the gas-phase dissociative ionization e⁻ + SiMe(NH2)2 → Si(NH2)2 + CH3⁺ + 2 e⁻ was studied in r2SCAN-D4//ωB97X-D3(BJ) (remark: not checked against measurements), where its E_th (thermochemical, 0 K) equals 11.86 eV.
the gas-phase electron-impact dissociative ionization CI4 + e⁻ → I⁺ + CI3 + 2e⁻ was studied in ωB97M-V//ωB97X-D3(BJ), where its E_th (thermochemical, 0 K) equals 11.87 eV.
RuCl2⁺ formation from gas-phase RuCl3 (e⁻ + RuCl3 → RuCl2⁺ + Cl + 2e⁻) was studied in CCSD(T)//ωB97X-D3(BJ) (remark: not checked against measurements), where its E_th (thermochemical, 0 K) equals 12.11 eV.
the gas-phase dissociative electron attachment e⁻ + MeCN → CH2CN + H⁻ (parent molecule: acetonitrile) was studied in CCSD(T)//ωB97X-D3(BJ) (remark: not checked against measurements), where its E_th (thermochemical, 0 K) equals 3.37 eV.
the gas-phase dissociative ionization e⁻ + EtC≡CEt → CH3CH2CCCH2CH2⁺ (rearranged) + H + 2 e⁻ (parent molecule: 3-hexyne) was studied in CCSD(T)//ωB97X-D3(BJ), where its E_th (thermochemical, 0 K) equals 10.97 eV.
the gas-phase dissociative ionization e⁻ + Ni(acac) → Ni⁺ + acac + 2 e⁻ (acac: acetylacetonato) was studied in ωB97M-V//ωB97X-D3(BJ) (remark: not checked against measurements), where its E_th (thermochemical, 0 K) equals 11.55 eV.
Within CCSD(T)//ωB97X-D3(BJ), the gas-phase electron-impact dissociative ionization MgH(OH) + e⁻ → H⁺ + Mg(OH) + 2e⁻ (remark: not checked against measurements) is found to have an E_th (thermochemical, 0 K) of 16.57 eV.
Within ωB97M-V//ωB97X-D3(BJ), the gas-phase dissociative electron attachment e⁻ + HfBr(NMe2) → HfBr + NMe2⁻ (remark: not checked against measurements; the spin-orbit correction may lower a closed shell slightly too much) is found to have an E_th (thermochemical, 0 K) of 3.60 eV.
Within B2GP-PLYP-D3(BJ)//ωB97X-D3(BJ), the gas-phase dissociative electron attachment e⁻ + AcOEt → CH3CH2OCO⁻ + CH3 (parent molecule: ethyl acetate) (remark: not checked against measurements) is found to have an E_th (thermochemical, 0 K) of 2.68 eV.
dissociative electron attachment to gas-phase VCl3(NCO) yielding Cl⁻ and VCl2(NCO) was studied in PBE0-D3(BJ)//ωB97X-D3(BJ) (remark: not checked against measurements), where its E_th (thermochemical, 0 K) equals -0.44 eV.
the gas-phase dissociative ionization e⁻ + CH3CF2CH3 → CH3CFCH3 + F⁺ + 2 e⁻ (parent molecule: 2,2-difluoropropane) was studied in ωB97M-V//ωB97X-D3(BJ), where its E_th (thermochemical, 0 K) equals 22.67 eV.
Within B2GP-PLYP-D3(BJ)//ωB97X-D3(BJ), the gas-phase dissociative electron attachment e⁻ + Ti(MeCp)Br3 → Ti(MeCp)Br2⁻ + Br (remark: not checked against measurements) is found to have an E_th (thermochemical, 0 K) of 1.92 eV.
Within ωB97M-V//ωB97X-D3(BJ), ion-pair production in the gas phase (e + GaH2(NiPr2) → GaH(NiPr2)⁺ + H⁻ + e) (remark: not checked against measurements) is found to have an E_th (thermochemical, 0 K) of 8.55 eV.
Within PBE0-D3(BJ)//ωB97X-D3(BJ), the gas-phase dissociative electron attachment e⁻ + BMe(OMe)2 → B(OMe)2 + CH3⁻ (remark: not checked against measurements) is found to have an E_th (thermochemical, 0 K) of 4.44 eV.
the gas-phase ion-pair formation e⁻ + BCl2(Me-amd) → BCl(Me-amd)⁺ + Cl⁻ + e⁻ (Me-amd: N,N'-dimethylacetamidinato) was studied in r2SCAN-D4//ωB97X-D3(BJ) (remark: not checked against measurements), where its E_th (thermochemical, 0 K) equals 6.32 eV.
the gas-phase ion-pair formation e⁻ + Ni(CO)2(CNMe) → Ni(CO)2⁺ + CNMe⁻ (as loosely held pieces) + e⁻ (CNMe: methyl isocyanide) was studied in ωB97M-V//ωB97X-D3(BJ) (remark: not checked against measurements; far from the other functionals; the double hybrid and the other functionals disagree), where its E_th (thermochemical, 0 K) equals 8.88 eV.